compound & system & theory & result \\
\hline
otherwise clean GaN(10-10), with one Si atom in the nearest like top site that isn't bonded to the site & reaction H* + H* → H2(g) (recombinative desorption) at two bonded surface atoms (Ga-H and N-H), 1.32 nm² cell & r²SCAN+rVV10 & TS distance between the two H atoms that become bonded 0.94 Å; TS bond length of the Ga–H bond that is cleaved 1.86 Å; TS bond length of the N–H bond that is cleaved 1.55 Å; lower bound on the imaginary frequency of the transition state 1197 cm⁻¹ \\
InSb (110) surface, otherwise clean & reaction H* + H* → H2(g) (recombinative desorption) at two bonded surface atoms (In-H and Sb-H), surface cell area 1.80 nm² & r²SCAN+rVV10 & TS distance between the two H atoms that become bonded 1.16 Å; TS bond length of the In–H bond that is cleaved 1.86 Å; TS bond length of the Sb–H bond that is cleaved 1.98 Å; lower bound on the imaginary frequency of the transition state 1109 cm⁻¹ \\
otherwise clean GaP(110) & reaction H* + H* → H2(g) (recombinative desorption) at two bonded surface atoms (Ga-H and P-H), 1.25 nm² cell & r²SCAN+rVV10 & d$_{TS}$(H-H) for the new bond 1.16 Å; TS bond length of the scissile Ga-H bond 1.68 Å; TS bond length of the scissile P-H bond 1.72 Å; lower bound on the imaginary frequency of the transition state 1159 cm⁻¹ \\